With TM, we obtain for the point defect H$_{\mathrm{i}}$ (q = 0) in NbSi (P2$_{1}$3, No. 198) (32 atoms/cell) a density of states within about 0.4 eV of the Fermi energy of 0.444 states/eV per atom.

With MACE-MPA-0 (machine-learned potential), we obtain for Sc8ZnCuSe2S4 (C2/m) a formation energy from the elements of -1.4 eV per atom.

With r²SCAN-L, we obtain for Zn$_{6}$SiGe$_{2}$O$_{12}$ (P1, No. 1) (remark: doubtful: it includes the strain energy of another functional's geometry) a formation energy from the elements of -1.8 eV per atom.

Calculations on a neutral Ag vacancy (site 3 of 4) in Ag7Cu2 (C2/m) (36-atom cell) with HSE06 yield a density of states within about 0.4 eV of the Fermi energy of 0.239 states/eV per atom.

Calculations on LiBaBi (P4/nmm, No. 129) with PET-OMAD-S (machine-learned potential) yield a volume of 32 A^3/atom.

With r²SCAN, we obtain for Ti5WRu6 (Immm) a length of lattice vector a of 4.342 Å, a unit-cell parameter b of 6.142 Å, a lattice parameter c of 13.02 Å, a mass per unit volume of 9.846 g cm⁻³, a ⟨d$_{NN}$⟩ of 2.647 Å and a closest atom–atom distance of 2.645 Å.

With SevenNet-l3i5 (machine-learned potential), we obtain for Sr6Sn2O (P-3m1) a formation energy from the elements of -1.0 eV per atom.

Calculations on the point defect Va$_{\mathrm{In}}$ (q = 0) (site 2 of 2) in In$_{3}$AlSb$_{4}$ (Amm2, No. 38) (32-atom supercell, elemental reference states) with MACE-MPA-0 (machine-learned potential) yield an energy of formation of 1.3 eV.

Calculations on the (110) surface of Ga$_{2}$SiS (I-42d, No. 122) (11.7 Å thick) with HISS yield an ionisation energy of 5.8 eV.

With PBEsol+SOC, we obtain for the (10-10) surface of Zr$_{2}$Fe$_{3}$Si (P6$_{3}$/mmc, No. 194) (4.3 Å thick) (remark: doubtful: it includes the strain energy of another functional's geometry) a specific surface energy of 2.6 J/m^2.

Calculations on Ir substituting for Sn in D019 Ti3Sn (P63/mmc) (1 in 6) with HSE12 yield a density of states within about 0.4 eV of the Fermi energy of 0.563 states/eV per atom.

With PBEsol, we obtain for Ba3Sr3Mg2 (Immm) a density of states within about 0.2 eV of the Fermi energy of 1.185 states/eV per atom, a G$_{Hill}$ of 8.56 GPa, an isotropic Young's modulus in the Voigt–Reuss–Hill (VRH) scheme of 21.11 GPa, a polycrystalline Poisson's ratio ν (Hill average) of 0.233, a longitudinal wave velocity of the polycrystalline aggregate of 2.764 km s⁻¹ and a shear sound speed (polycrystalline) of 1.630 km s⁻¹.